ordered Mg0.125Zn0.875Se in F-43m, Ti in an interstitial position, an ordered alloy | HSE06 (remark: a lower state may be missing; a further charge may be stable; this method missed its lab check) | minimum stable charge state 0.00 e
OH-terminated 4H-SiC(0001), one OH per outermost Si atom, ordered monolayer of the silanetriol C11H24O3Si (O-H* + R-Si(OH)3 → O-Si(OH)2R* + H2O, R = undec-10-enyl), 4.88 molecules per nm², 2 per cell | rev-vdW-DF2 (remark: on the hexagonally stacked one of this polytype's two terraces; the silanes aren't cross-linked) | count of tail torsion angles in the gauche state 0 per cell | average number of bonds anchoring the adsorbate to the surface 1 per molecule | average Si–O bond length (molecule–surface) 1.65 angstrom
zinc blende gallium arsenide, Se substitutional on As adjacent to a Be substitutional on Ga, charge 0, atom: Be with 3 As at 2.28 Å and 1 Se at 2.39 Å, part of the defect | r²SCAN ΔSCF (remark: such values missed their lab check, which had only other elements; one k-point can split like atoms by about 0.3 eV; functionals differ on Be's initial-state shifts) | Be 1s initial-state CLS vs. Be_Ga (q = -1) 0.58 eV | final-state contribution to the Be 1s core-level shift relative to Be on the Ga site in charge state -1 0.12 eV
atomic H adsorbed on Mo(321) precovered with 6.3 I per nm², 1.11 nm² cell | rev-vdW-DF2 | Bader net charge Q_ads -0.41 e | change in work function due to adsorption 0.05 eV | highest harmonic vibrational frequency of the adsorbate 1373 1/cm
clean GaN(10-10), reaction N2H4(g) → NH2* + NH2* (dissociative adsorption; NH2 goes to the Ga atom and NH2 to the N atom) at two bonded surface atoms (bare Ga and bare N), 1.32 nm² cell | RPBE//r²SCAN+rVV10 (remark: r2SCAN+rVV10 missed its lab check on barriers; its electronic state is in doubt) | activation energy with respect to the adsorbed reactant 2.88 eV | relative energy of the transition state (zero = separated reactants) 1.65 eV | reverse barrier 2.84 eV
Ru(0001) fully covered with fcc-site H, C atom (bonded to 3 H and C; one of 6 alike) of intact adsorbed SiH2(NHtBu)2, coverage 0.63 per nm² | PBEsol ΔSCF on r²SCAN+rVV10 geometries (remark: its lab check passed, but had no case like this; at best metastable, as a reacted form is lower; the hole is probably overscreened in this small cell; a charge-transfer final state, so the main line may lie higher) | C 1s BE (vs. E_F, one-point calibration to experiment) 284.96 eV
a-GaZnO (Ga:Zn = 5:1), O atom (bonded to 2 Ga and 1 Zn; 3.14 Å from the defect) at an O vacancy (charge 0; the missing O was bonded to 3 Ga; nearest metals Ga at 1.6 Å, Ga at 1.6 Å, Ga at 2.9 Å, Zn at 3.7 Å and Ga at 3.7 Å) | HSE06 on r²SCAN geometries (remark: such values missed their lab check; a learned potential made the glass) | oxygen-17 quadrupolar coupling C_Q 6.08 MHz
2×1-reconstructed (100) face of silicon with one hydrogen atom chemisorbed on every dimer atom, band of the C-C stretch of CH bonded to two C (mixed with the bend of CH bonded to two C; the 2nd highest in wavenumber of 3 such; one mode per cell) at the reacting site after the step Si-H* + CoCp2 → Si-C5H5* + CoH(C5H5), 1.2 nm² cell | r²SCAN+rVV10 (remark: the product may have lower forms) | mean bond distance of the stretching bonds 1.369 angstrom | bond-projected interatomic force constant in Cartesian coordinates 38.8 eV/Å² | contribution of the assigned motion to the band 77 %
monoclinic zirconia in P2_1/c, Be substitutional on Zr | HSE06 (remark: the host's gap may be too narrow) | (2+/+) charge transition level above the VBM 1.24 eV
bare Ta(110) substrate, ordered monolayer of the alkyne C8H6 (R-C≡CH → RCC* + ½ H2, R = phenyl) | r²SCAN+rVV10 on rev-vdW-DF2 geometries (remark: this kind of calculation missed its lab check) | SAM packing density with the lowest energy per adsorbate (3.72 vs 4.35 vs 5.21) 3.72 molecules/nm²
a-GaZnO (Ga:Zn = 1:2), O atom (bonded to 2 Ga and 2 Zn; 2.03 Å from the defect) at an O vacancy (charge +2; the missing O was bonded to 1 Ga and 3 Zn; nearest metals Zn at 2.1 Å, Ga at 2.3 Å, Zn at 2.5 Å, Zn at 2.7 Å and Zn at 2.9 Å) | HSE06 on r²SCAN geometries (remark: such values missed their lab check; a learned potential made the glass; includes a lasting rearrangement of the glass) | oxygen-17 quadrupolar coupling C_Q 4.85 MHz
gaseous GaH3(AsH3), name: (arsine)trihydridogallium | binary-encounter-Bethe (BEB) theory on G0W0 levels//ωB97X-D3(BJ) (remark: not checked against measurements) | electron kinetic energy at the ionisation cross-section peak (E_peak) 64 eV
the aqueous cleavage of the Si-Si bond of SiF3-SiH2OH (a cluster model of silicon) by F⁻, 3 further explicit waters, etchant at 1 mol/L, associative path | ωB97M-V/C-PCM//B3LYP-D4 (remark: this method missed its lab check) | Gibbs free energy of association of the separated reactants into the reactant complex at 25 °C 1.7 kJ mol⁻¹ | Gibbs free energy of the first transition state (Si-F bond formation) relative to the separated reactants at 25 °C 10.4 kJ mol⁻¹ | relative Gibbs energy of intermediate 1 (adduct, 25 °C, separated reactants = 0) -36.7 kJ mol⁻¹ | Gibbs energy of the second transition state relative to the separated reactants (Si-O forms, Si-Si breaks and H transfer, 25 °C) 40.7 kJ/mol | G_rel of intermediate 2 after bond scission and attachment of a new group to the center (25 °C, reference: separated reactants) 11.6 kJ mol⁻¹ | G_rel of the 3rd TS (4 H transfers, T = 25 °C, separated reactants as reference) 22.8 kJ mol⁻¹
α-quartz SiO2(0001) with 9.7 geminal silanols per nm², F atom (bonded to Ti; accepting an H bond from O; one of 4 alike) of intact adsorbed TiF4, coverage 0.70 per nm² | r²SCAN on r²SCAN+rVV10 geometries | Bader charge on F in the ground state -0.70 e | q_Bader(F) with the core hole (hole charge included) 0.02 e | screening electrons gained by the adsorbate with the core hole (Bader count, which overstates charge transfer) 0.11 | initial-state F 1s CLS range over like atoms (max − min) 0.32 eV
oxygen vacancy with incorporated nitrogen near the interface between amorphous Al2O3 and the amorphous InGaZnO4 beneath it, 2.5 Å into the amorphous InGaZnO4 from interface 2 | HSE06 (remark: one site in one model; shallow levels aren't counted; the defect moves or rebonds away from this site; includes a wider rearrangement of the stack; a more oxidized form may be more stable) | q(E_F = E_VBM), a-InGaZnO4 5 e
IGZO in P2/m, Mg substitutional on Zn adjacent to a Li substitutional on Zn, Ga and Zn ordered in rows, charge +1, spin 1, about Cs symmetry | PBEsol on HSE06 geometries | spin population summed over all Ga atoms -0.02 electrons | spin population summed over all In atoms 0.00 electrons | spin population summed over all Li atoms -0.01 electrons | spin population summed over all Mg atoms 0.00 electrons | spin population summed over all O atoms 1.94 electrons | spin population summed over all Zn atoms 0.09 electrons